chalcopyrite CuTlSe2 (110) (slab thickness = 8.3 Å) was studied in GGA-PBEsol, where its IP equals 4.94 eV.
orthorhombic LiSrSb (010) (space group Pnma, orthorhombic) (slab thickness = 4.7 Å) was studied in DFT-LDA, where its IP equals 3.49 eV.